| Formula | Symmetry | Functional | Shear modulus [GPa] | Young's modulus [GPa] | Poisson ratio | Density [g/cm³] | Hydrostatic bulk modulus [GPa] | Universal anisotropy index |
|---|---|---|---|---|---|---|---|---|
| monoclinic Y$_4$P$_2$SeS | P2/m | r²SCAN | 59.1 | 145 | 0.23 | 4.82 | 88.7 | 0.65 |
| monoclinic Al$_{19}$Co$_6$ | C2/m | r²SCAN | 71.4 | 181 | 0.27 | 4.06 | 128 | 0.34 |
| CaInGa | P-6m2 | r²SCAN | 40.5 | 95.5 | 0.18 | 5.19 | 48.7 | 0.23 |
| BaCaTe2 | R-3m | r2SCAN+rVV10 | 21.7 | 54.4 | 0.25 | 4.82 | 36.6 | 0.98 |
| Rh2ZrSn | I4/mmm | r²SCAN | 67.5 | 181 | 0.34 | 10.2 | 188 | 0.72 |
| tetragonal MnNaRb$_2$F$_6$ | I4/mmm | r2SCAN+U | 26.6 | 67.0 | 0.26 | 4.01 | 46.7 | 0.02 |
| monoclinic Zn$_2$Ag$_2$Mg | C2/m | r²SCAN | 21.3 | 58.9 | 0.38 | 7.61 | 84.7 | 21 |
| monoclinic ZrSc$_2$ | C2/c | r²SCAN | 37.0 | 93.5 | 0.26 | 4.15 | 66.1 | 0.05 |